[transition-state theory on HSE06-D3(BJ)//r2SCAN+rVV10 with a ωB97M-V cluster correction] Si(100)(2×1)-Cl, one Cl atop each dimer atom, etch step (*O)2(*SiCl)SiCl + Cl(g) → (*O)2SiCl2 + *SiCl• (Cl• breaking the Si-Si dimer bond; O inserted in two of its back bonds), surface unit cell of 1.18 nm² (remark: r2SCAN+rVV10 missed its lab check on barriers; a lower path may exist; its electronic state is in doubt; semilocal DFT tends to lower or remove radicals' barriers): log10 of the first-order rate constant in s⁻¹ for reaction of the adsorbed reactant at 25 °C = 2.1, log10 of the first-order rate constant in s⁻¹ for reaction of the adsorbed reactant at 250 °C = 6.5